Calculated properties

With r2SCAN, we obtain for the (01-12) face of Nb2Zn3Al (space group R-3m) (terminated by 2 Zn, with Nb beneath and, on the other side, Nb-terminated, with ZnAl beneath) an average surface energy of the two slab faces of 2.34 J/m^2 and a tensile surface stress averaged over both faces and all in-plane directions of 2.1 N/m. With r2SCAN with HSE06 band edges, we obtain for a C atom occupying an O lattice site in Ti3O3N2 (space group Cm) (2a site at (0.11, 0, 0.18)) (remark: further charges may be stable) a transition level (-2/+4) above E_v of 2.11 eV and a transition level (-2/+4) below E_c of 0.87 eV. Calculations on a Ga atom occupying a Be lattice site in La3BeAlS7 (space group P6_3) (growth conditions most conducive to defect formation) with r2SCAN with HSE06 band edges yield an energy of formation for net charge +1 with the electron chemical potential at the VBM of -2.04 eV and an energy of formation for net charge 0 with the electron chemical potential at the VBM of 0.92 eV. With HSE06, we obtain for the (100) face of ordered InAs0.25P0.75 (space group P-43m) (terminated by a half-occupied layer of AsP, with 2 In beneath, from the bulk band edges) an EA of 4.36 eV. With r2SCAN, we obtain for the (11-21) face of LuAgPb (space group P-62m) (terminated by a half-occupied layer of AgPb, with Lu beneath) a workfunction of 3.93 eV. Calculations on the (100) face of Rh2O3(II)-type Al2O3 (O-terminated, with Al beneath) with r2SCAN yield an E_surf of 1.59 J/m^2. When Al2O3 (phase not stated) is measured, the mean surface energy is 0.905 J/m² (face). With r2SCAN+rVV10 with HSE06 band edges, we obtain for an Al atom occupying a Mg lattice site in BaMg2P2 (space group P-3m1) (growth conditions most conducive to defect formation) a defect formation enthalpy with the Fermi energy at midgap of -0.38 eV. Calculations on the (110) face of La2NiO3F2 (space group Cccm) (F-terminated, with Ni beneath, from the bulk band edges) with HSE06 yield an EA of 1.36 eV. With r2SCAN, we obtain for Ca2BiPtO6 (space group P2_1/c) a magnetization of 0.087 T and a spin polarization at E_F of 26 %. Calculations on a S-site vacancy in Ag3PS4 (space group Pmn2_1) (Wyckoff position 4b at (0.22, 0.66, 0.57), most favourable chemical potential limit for the defect) with r2SCAN with HSE06 band edges (remark: further charges may be stable) yield an energy of formation for net charge +2 with the electron chemical potential at the VBM of 0.41 eV, an energy of formation for net charge +1 with the electron chemical potential at the VBM of 0.80 eV and an energy of formation for net charge 0 with the electron chemical potential at the VBM of 1.23 eV. Calculations on a H interstitial defect in ordered InAs0.5P0.5 (space group P-4m2) with r2SCAN+rVV10 with HSE06 band edges yield a donor level (0/+1) above E_v of 0.88 eV and a donor level (0/+1) below E_c of 0.01 eV. With r2SCAN, we obtain for the (101) face of NbSiSb (space group P4/nmm) (Sb-terminated, with Si beneath) an E_surf of 1.65 J/m^2. With r2SCAN+rVV10, we obtain for C18H10FeN6Ni (space group Pnnm) a monolayer thickness t (top to bottom atomic plane) of 13.69 Å, a bulk layer spacing d of 8.49 Å and a shortest distance between atoms in adjacent layers of 2.85 Å. With HSE06, we obtain for a Mg atom occupying a Cu lattice site in CuGaSeS (space group I2_12_12_1) a donor level (0/+1) above E_v of 1.72 eV and a donor level (0/+1) below E_c of 0.02 eV. With HSE06, we obtain for the (001) surface of BiS2 (space group C2/m) (ending in S over S and Bi, from the bulk band edges) an ionization potential of 6.20 eV. Calculations on a configurationally random alloy of Mo0.75Cr0.25 (space group Im-3m) with r2SCAN yield an average magnitude of the local Cr spin moment (atomic spheres) of 2.05 μ_B and an average magnitude of the local Mo spin moment (atomic spheres) of 0.47 μ_B. Calculations on the (11-1) face of LuYO3 (space group C2) (Lu2YO3-terminated, with LuO3 beneath, from the bulk band edges) with HSE06 yield an EA of 0.37 eV. Calculations on the (010) face of NH4Sn(SO4)F (space group P2_1/c) (H-terminated, with N beneath, from the bulk band edges) with HSE06 yield an ionization potential of 6.08 eV. Calculations on the (100) surface of MgMo2O7 (space group P21/c) (ending in O over O and Mo, from the bulk band edges) with r2SCAN yield an ionization potential of 9.63 eV. With r2SCAN, we obtain for the (001) surface of BaRh2Si9 (space group C2/c) (ending in Si over 2 Si) an outward displacement of the outermost Si atoms relative to the slab centre of -0.13 Å. Calculations on the (101) face of BaAgSeF (space group P4/nmm) (Ba-terminated, with AgF beneath, from the bulk band edges) with r2SCAN yield an EA of 1.32 eV. With r2SCAN, we obtain for the (10-10) face of ScPd2Zn3 (space group P6/mmm) (terminated by a half-occupied layer of Pd, with ScZn beneath) a workfunction of 3.84 eV. With r2SCAN, we obtain for the (100) face of tetragonal Na3PS4 (S-terminated, with S and Na3P beneath, from the bulk band edges) an ionization potential of 5.97 eV. With r2SCAN, we obtain for the (100) surface of RuP3 (space group P-1) (ending in P over 2 P) a workfunction of 5.03 eV. Calculations on an isolated Ru impurity in Mn7Pd9 (space group I4/mmm) with r2SCAN (remark: it replaces Pd) yield a ΔH_soln (at solute saturation) of 1.03 eV, a ΔV of -1.6 Å³ per solute atom and a magnetic moment m of the solute of -1.7 μ_B. Calculations on a Nb atom occupying a Ti lattice site in Ca3Ti2O7 (space group Cmc2_1) with HSE06 (remark: further charges may be stable) yield a donor level (0/+1) above E_v of 4.06 eV and a donor level (0/+1) below E_c of 0.00 eV. With r2SCAN with HSE06 band edges, we obtain for a P-site vacancy in AgGeSiP3 (space group Cm) (Wyckoff position 2a at (0.5, 0, 0.29), chemical potentials most favourable to the defect) a defect formation enthalpy with the Fermi energy at midgap of 0.37 eV. With r2SCAN with HSE06 band edges, we obtain for a N atom occupying an O lattice site in AgInW2O8 (space group P2/c) (Wyckoff position 4g (0.38, 0.12, 0.9)) an acceptor level (-1/0) above E_v of 0.83 eV and an acceptor level (-1/0) below E_c of 2.69 eV. With r2SCAN with HSE06 band edges, we obtain for Mg on Ta's site in corundum-type Mg4Ta2O9 (space group P-3c1) (remark: further charges may be stable) a double donor level (+1/+2) above E_v of 0.69 eV, a double donor level (+1/+2) below E_c of 5.26 eV, a donor level (0/+1) above E_v of 0.99 eV, a donor level (0/+1) below E_c of 4.96 eV, a triple acceptor level (-3/-2) above E_v of 3.08 eV and a triple acceptor level (-3/-2) below E_c of 2.87 eV. Calculations on the (10-14) face of FeWN2 (space group P6_3/mmc) (N-terminated, with N and Fe2W2 beneath) with r2SCAN yield a local magnetic moment of the topmost Fe atoms of 2.96 μ_B. Calculations on interstitial Mg in HfO2 (space group Pca21) with r2SCAN with HSE06 band edges (remark: further charges may be stable) yield a free-to-bound emission linewidth at 300 K (hole capture in charge state +1) of 0.71 eV. With HSE06, we obtain for the (20-1) face of FeV2Se4 (space group Cm) (Se-terminated, with Se and Fe beneath, from the bulk band edges) an ionization potential of 5.90 eV.